Computed values

Q: What does HSE06 give for N substituting for O in ilmenite NiTiO3 (R-3) (1 in 24) (remark: not the ground state)?
A: The theoretical occupied-unoccupied gap is 1.591 eV, the total magnetic moment per cell is 15 μ_B and the maximum local spin moment is 1.713 μ_B.

Q: What does r²SCAN give for the neutral Al vacancy (site 1 of 2) in Al4Y5La (#123) (supercell size: 40 atoms)?
A: The mean outward relaxation of the nearest neighbours around the defect is -0.069 Å and the largest host-atom relaxation distance is 0.113 Å.

Q: What does r²SCAN give for a (10-10)-oriented surface of Ga3Pd2RhSc3 (#189) (12.6 Å thick)?
A: The nearest-neighbor distance averaged over all atoms is 2.640 Å, the film thickness t from the outermost nuclear positions is 10.81 Å and the min. internuclear distance is 2.590 Å.

Q: What does M06-2X give for Rh2CdO4 (#141)?
A: The theoretical widest DOS gap near the Fermi level EF is 6.329 eV and the theoretical occupied-unoccupied gap is 6.329 eV.

Task: estimate the LDA result for the neutral Zr vacancy in ZnCu2Zr (#225) (supercell size: 32 atoms).
Answer: electronic density of states near the Fermi level (within about 0.4 eV) 0.524 states/eV per atom

Task: estimate the PBEsol result for a (11-20)-oriented surface of SnAu2Sb2 (#166) (8.2 Å thick).
Answer: E_vac − EF 4.50 eV

Q: What does PBEsol give for PdLa2Ca (#62)?
A: The electronic density of states near the Fermi level (within about 0.4 eV) is 1.111 states/eV per atom, the shear modulus (VRH average) is 13.57 GPa, the Young's modulus E in the Hill approximation is 36.18 GPa, the ν (Hill average) is 0.333, the polycrystalline P-wave velocity is 3.055 km/s and the aggregate shear-wave velocity VS is 1.529 km/s.

Q: What does PBEsol+DMFT give for a (110)-oriented surface of AlRuVTa (#216) (4.4 Å thick)?
A: The largest long-lived d-shell local moment in the paramagnetic state is 2.271 μ_B and the largest instantaneous d-shell magnetic moment is 2.781 μ_B.

Q: What does PBEsol give for Co3FeB2 (#42) (remark: doubtful: the cell and its end members may not have kept one structure)?
A: The enthalpy of mixing ΔH_mix from the I4/mcm end members Fe2B and Co2B is 2.706 meV per atom.

Q: What does M06 give for ordered Sc0.5Al0.5N (#6)?
A: The theoretical widest DOS gap near the Fermi level EF is 5.195 eV and the theoretical occupied-unoccupied gap is 5.195 eV.

Q: What does r²SCAN give for Ni17Nb (#12) (intermediate defect pair)?
A: The electronic density of states near the Fermi level (within about 0.4 eV) is 1.279 states/eV per atom, the electron spin polarization in an energy window around EF is -67.84 %, the total magnetic moment per cell is 16.91 μ_B and the maximum local spin moment is 0.717 μ_B.

Q: What does r²SCAN give for a (001)-oriented surface of ZnBaSe2 (#62) (22.8 Å thick)?
A: The IP is 5.11 eV.